{"compound": "BaZrSi₃O₉", "space_group": "P6̄c2, hexagonal", "system": "gap: G0W0", "method": "the Bethe-Salpeter equation (on r2SCAN's bands)", "S_1 exciton binding energy (BSE) [eV]": 1.469, "energy separation from S_1 to the first bright excitonic state [meV]": 21, "splitting between the lowest singlet and the first non-dark singlet [meV]": 21, "total oscillator strength of the first bright excitonic transition [per nm³]": 0.71, "f_osc (first bright exciton, optimal polarization) [per nm³]": 2.1, "E(S_1) − E(T_1) [meV]": 226.2}
{"compound": "NaRuBr₃", "space_group": "R3̄, rhombohedral", "method": "the Bethe-Salpeter equation (on r2SCAN's bands)", "S_1 exciton binding energy (BSE) [eV]": 1.252, "energy separation from S_1 to the first bright excitonic state [meV]": 748, "total oscillator strength of the first bright excitonic transition [per nm³]": 0.19, "f_osc (first bright exciton, optimal polarization) [per nm³]": 0.6, "E(S_1) − E(T_1) [meV]": 431.2}
{"compound": "downeyite (SeO₂)", "method": "the Bethe-Salpeter equation (on r2SCAN's bands)", "S_1 exciton binding energy (BSE) [eV]": 1.109, "energy separation from S_1 to the first bright excitonic state [meV]": 19, "splitting between the lowest singlet and the first non-dark singlet [meV]": 19, "total oscillator strength of the first bright excitonic transition [per nm³]": 3.64, "f_osc (first bright exciton, optimal polarization) [per nm³]": 10.9, "E(S_1) − E(T_1) [meV]": 565.4}
{"compound": "Zn2MoO4Br2", "space_group": "C2", "method": "the Bethe-Salpeter equation (on r2SCAN's bands)", "S_1 exciton binding energy (BSE) [eV]": 1.877, "energy separation from S_1 to the first bright excitonic state [meV]": 247, "total oscillator strength of the first bright excitonic transition [per nm³]": 0.12, "E(S_1) − E(T_1) [meV]": 415.5}
{"compound": "PdBrCl", "space_group": "P2₁, monoclinic", "method": "the Bethe-Salpeter equation (on r2SCAN's bands)", "S_1 exciton binding energy (BSE) [eV]": 0.436, "E(S_1) − E(T_1) [meV]": 350.7}
{"compound": "YAsBr₆", "space_group": "R3, rhombohedral", "method": "the Bethe-Salpeter equation (on r2SCAN's bands)", "S_1 exciton binding energy (BSE) [eV]": 0.777, "energy separation from S_1 to the first bright excitonic state [meV]": 0.000, "total oscillator strength of the first bright excitonic transition [per nm³]": 4.88, "f_osc (first bright exciton, optimal polarization) [per nm³]": 7.3, "E(S_1) − E(T_1) [meV]": 794.5}
{"compound": "LiAg(CO3)2", "space_group": "P-1", "method": "the Bethe-Salpeter equation (on r2SCAN's bands)", "S_1 exciton binding energy (BSE) [eV]": 0.808, "energy separation from S_1 to the first bright excitonic state [meV]": 321, "splitting between the lowest singlet and the first non-dark singlet [meV]": 321, "total oscillator strength of the first bright excitonic transition [per nm³]": 0.55, "f_osc (first bright exciton, optimal polarization) [per nm³]": 1.6, "E(S_1) − E(T_1) [meV]": 369.9}
{"compound": "Hg3SO4", "space_group": "C2", "method": "the Bethe-Salpeter equation (on r2SCAN's bands)", "S_1 exciton binding energy (BSE) [eV]": 0.487, "energy separation from S_1 to the first bright excitonic state [meV]": 0.000, "total oscillator strength of the first bright excitonic transition [per nm³]": 9.15, "f_osc (first bright exciton, optimal polarization) [per nm³]": 27.5, "E(S_1) − E(T_1) [meV]": 368.0}
{"compound": "MgZnCl₄", "space_group": "I4̄, tetragonal", "method": "the Bethe-Salpeter equation (on r2SCAN's bands)", "S_1 exciton binding energy (BSE) [eV]": 1.124, "energy separation from S_1 to the first bright excitonic state [meV]": 0.000, "splitting between the lowest singlet and the first non-dark singlet [meV]": 0.000, "total oscillator strength of the first bright excitonic transition [per nm³]": 2.85, "f_osc (first bright exciton, optimal polarization) [per nm³]": 8.5, "E(S_1) − E(T_1) [meV]": 381.3}
{"compound": "TiGeO₄", "space_group": "I4̄, tetragonal", "method": "the Bethe-Salpeter equation (on r2SCAN's bands)", "S_1 exciton binding energy (BSE) [eV]": 2.502, "splitting between the lowest singlet and the first non-dark singlet [meV]": 0.000, "E(S_1) − E(T_1) [meV]": 193.2}
{"compound": "GaSnO(BO₃)", "space_group": "Pmc2₁, orthorhombic", "system": "gap: G0W0", "method": "the Bethe-Salpeter equation (on r2SCAN's bands)", "S_1 exciton binding energy (BSE) [eV]": 0.653, "energy separation from S_1 to the first bright excitonic state [meV]": 215, "splitting between the lowest singlet and the first non-dark singlet [meV]": 199, "total oscillator strength of the first bright excitonic transition [per nm³]": 3.63, "f_osc (first bright exciton, optimal polarization) [per nm³]": 10.9, "E(S_1) − E(T_1) [meV]": 549.1}
{"compound": "Sn₂(BF₄)F₃", "space_group": "P3m1, trigonal", "method": "the Bethe-Salpeter equation (on r2SCAN's bands)", "S_1 exciton binding energy (BSE) [eV]": 1.324, "energy separation from S_1 to the first bright excitonic state [meV]": 0.000, "total oscillator strength of the first bright excitonic transition [per nm³]": 10.63, "f_osc (first bright exciton, optimal polarization) [per nm³]": 15.9, "E(S_1) − E(T_1) [meV]": 1428.5}
{"compound": "NaScO₂", "space_group": "Fddd, orthorhombic", "system": "gap: G0W0", "method": "the Bethe-Salpeter equation (on r2SCAN's bands)", "S_1 exciton binding energy (BSE) [eV]": 0.773, "energy separation from S_1 to the first bright excitonic state [meV]": 133, "splitting between the lowest singlet and the first non-dark singlet [meV]": 133, "total oscillator strength of the first bright excitonic transition [per nm³]": 0.39, "f_osc (first bright exciton, optimal polarization) [per nm³]": 1.2, "E(S_1) − E(T_1) [meV]": 22.7}
{"compound": "orthorhombic SnWO₄", "system": "gap: G0W0", "method": "the Bethe-Salpeter equation (on r2SCAN's bands)", "S_1 exciton binding energy (BSE) [eV]": 0.343, "splitting between the lowest singlet and the first non-dark singlet [meV]": 93, "E(S_1) − E(T_1) [meV]": 31.0}
{"compound": "elpasolite Cs₂KScCl₆", "method": "the Bethe-Salpeter equation (on r2SCAN's bands)", "S_1 exciton binding energy (BSE) [eV]": 2.115, "energy separation from S_1 to the first bright excitonic state [meV]": 408, "total oscillator strength of the first bright excitonic transition [per nm³]": 1.11, "E(S_1) − E(T_1) [meV]": 131.0}
{"compound": "RaBa₃Ta₂O₉", "space_group": "P6₃/m, hexagonal", "system": "gap: G0W0", "method": "the Bethe-Salpeter equation (on r2SCAN's bands)", "S_1 exciton binding energy (BSE) [eV]": 1.175, "energy separation from S_1 to the first bright excitonic state [meV]": 209, "splitting between the lowest singlet and the first non-dark singlet [meV]": 209, "total oscillator strength of the first bright excitonic transition [per nm³]": 0.17, "f_osc (first bright exciton, optimal polarization) [per nm³]": 0.3, "E(S_1) − E(T_1) [meV]": 111.9}
{"compound": "KSbO₂", "space_group": "Pbcm, orthorhombic", "method": "the Bethe-Salpeter equation (on r2SCAN's bands)", "S_1 exciton binding energy (BSE) [eV]": 1.004, "energy separation from S_1 to the first bright excitonic state [meV]": 0.000, "splitting between the lowest singlet and the first non-dark singlet [meV]": 0.000, "total oscillator strength of the first bright excitonic transition [per nm³]": 1.66, "f_osc (first bright exciton, optimal polarization) [per nm³]": 5.0, "E(S_1) − E(T_1) [meV]": 345.7}
{"compound": "SiHCl", "space_group": "Pnma, orthorhombic", "method": "the Bethe-Salpeter equation (on r2SCAN's bands)", "S_1 exciton binding energy (BSE) [eV]": 1.115, "energy separation from S_1 to the first bright excitonic state [meV]": 2, "total oscillator strength of the first bright excitonic transition [per nm³]": 2.37, "f_osc (first bright exciton, optimal polarization) [per nm³]": 7.1, "E(S_1) − E(T_1) [meV]": 268.9}
{"compound": "Na₂NiO₂", "space_group": "Immm, orthorhombic", "method": "the Bethe-Salpeter equation (on r2SCAN's bands)", "S_1 exciton binding energy (BSE) [eV]": 1.856, "energy separation from S_1 to the first bright excitonic state [meV]": 1313, "total oscillator strength of the first bright excitonic transition [per nm³]": 0.25, "f_osc (first bright exciton, optimal polarization) [per nm³]": 0.7, "E(S_1) − E(T_1) [meV]": 888.5}
{"compound": "Na₂TiBr₆", "space_group": "R3̄, rhombohedral", "system": "gap: G0W0", "method": "the Bethe-Salpeter equation (on r2SCAN's bands)", "S_1 exciton binding energy (BSE) [eV]": 1.150, "E(S_1) − E(T_1) [meV]": 168.6}
{"compound": "SrTa₂O₆", "space_group": "P3̄1m, trigonal", "method": "the Bethe-Salpeter equation (on r2SCAN's bands)", "S_1 exciton binding energy (BSE) [eV]": 1.295, "energy separation from S_1 to the first bright excitonic state [meV]": 140, "total oscillator strength of the first bright excitonic transition [per nm³]": 0.30, "E(S_1) − E(T_1) [meV]": 152.4}
{"compound": "CsLi2Cl3", "space_group": "Cmcm", "system": "gap: G0W0", "method": "the Bethe-Salpeter equation (on r2SCAN's bands)", "S_1 exciton binding energy (BSE) [eV]": 1.073, "energy separation from S_1 to the first bright excitonic state [meV]": 10, "splitting between the lowest singlet and the first non-dark singlet [meV]": 10, "total oscillator strength of the first bright excitonic transition [per nm³]": 4.00, "f_osc (first bright exciton, optimal polarization) [per nm³]": 12.0, "E(S_1) − E(T_1) [meV]": 283.0}
{"compound": "rhombohedral NaAsF₆", "space_group": "R3̄, rhombohedral", "system": "gap: G0W0", "method": "the Bethe-Salpeter equation (on r2SCAN's bands)", "S_1 exciton binding energy (BSE) [eV]": 3.842, "energy separation from S_1 to the first bright excitonic state [meV]": 1091, "total oscillator strength of the first bright excitonic transition [per nm³]": 2.23, "f_osc (first bright exciton, optimal polarization) [per nm³]": 3.3, "E(S_1) − E(T_1) [meV]": 451.8}
{"compound": "KBiO₂", "space_group": "C2/c, monoclinic", "method": "the Bethe-Salpeter equation (on r2SCAN's bands)", "S_1 exciton binding energy (BSE) [eV]": 0.389}